Simulation summary

## ZnTa2N4 (space group Ima2)
r2SCAN results
net magnetization: 0.0 μ_B/atom

## Pd2Ca2O5 (space group Pm)
r2SCAN results
net magnetization: 0.0 μ_B/atom

## Bi4O5S (space group Aea2)
r²SCAN+rVV10 results
net magnetization: 0.0 μ_B/atom

## W3O5 (space group Pnnm)
r2SCAN results
net magnetization: 0.0 μ_B/atom